Calculated properties

## free-standing (001) slab of antipolar orthorhombic (Pbca) HfO<sub>2</sub> with 6 cation layers, indexed on a 10.0 × 5.2 × 5.0 Å cell, bare, doped with 2 Gd for Hf and 1 O vacancy per 52 Å² cell, dopants in the outermost cation layer
one-shot HSE06 on r2SCAN+rVV10 orbitals and geometries results
remark: the same calculation in r2SCAN+rVV10 missed its lab check; includes a rearrangement of a face with the dopants in the middle
segregation energy (mid-film reference, negative values favorable): -0.636 eV per Gd